DFT results

When ordered Ge0.5Si0.5O2 (space group P-42_1m, tetragonal) is calculated with GGA-PBE, the lattice constant a is 4.342 Å, the lattice constant c is 5.593 Å, the density is 5.189 g/cm³, the mean distance to the nearest neighbour is 1.800 Å and the shortest distance between two atoms is 1.784 Å.

We ran r2SCAN meta-GGA on the (11-20) facet of AlBAsSb (space group R3m, rhombohedral) (7.8 Å film) and found that its ionization potential is 4.87 eV.

When a 2D form of CdCl2 (space group R-3m, rhombohedral) (2 layers) is calculated with PBE+D4, the electron affinity is 4.36 eV.

When the (110) surface of 3C-SiC (space group F-43m) (7.7 Å film, hydrogen-capped) is calculated with GGA-PBE, the surface energy relative to the bulk and H2 molecules is -0.113 J/m².

When Ba2MoWO8 (space group I-4) is calculated with PET-OMat-S (machine-learned potential), the transverse speed of sound in a polycrystal is 2.058 km/s and the elastic Debye temperature is 263.9 K.

When the (010) surface of HfTiN2 (space group C2/m) (6.1 Å film) is calculated with GGA-PBE, the density of states within about 0.2 eV of the Fermi level is 0.450 states/eV per atom.

We ran r²SCAN+D3(BJ) on a sheet of BiSbSeTe2 (space group R3m) (1 layer) (remark: doubtful: it includes the strain energy of another functional's geometry) and found that its formation energy is -0.17 eV/atom.

We ran PBE+D3(BJ) on substitutional P on the Te site (P_Te) (next to 3 Ti) in TiHfSe2Te2 (space group P3m1, trigonal) (1 in 8) and found that its density of states within about 0.4 eV of the Fermi level is 0.323 states/eV per atom.